Simulation summary

compound & space group & case & method & remark & result \\
\hline
4H-carborundum & P6$_3$mc, hexagonal & Va$_{C}$-Al$_{Si}$ pair, 4H polytype, charge 0, spin 1/2, on the hexagonal site of C and the quasi-cubic site of Si, about Cs symmetry, nucleus: Si with 3 C at 1.87 to 1.90 Å, 3.22 Å from the atom with the most spin, mean of 2 alike & hybrid DFT (HSE06) & - & N↑ − N↓ in the atom's Voronoi cell 0.100 electrons; s-orbital spin population in the atom's PAW sphere 0.007 electrons; p-orbital spin population in the atom's PAW sphere 0.027 electrons; d-projected spin magnetization within the atom's PAW sphere 0.006 electrons \\
diamond cubic elemental silicon & - & N$_{i}$-Sb$_{Si}$ pair, charge +1, spin 1/2, about Cs symmetry, nucleus: Si with 3 Si at 2.34 to 2.36 Å and 1 Sb at 2.66 Å, 5.89 Å from the atom with the most spin & PBEsol on HSE06 geometries & sensitive to the k-mesh & N↑ − N↓ in the atom's Voronoi cell 0.089 electrons \\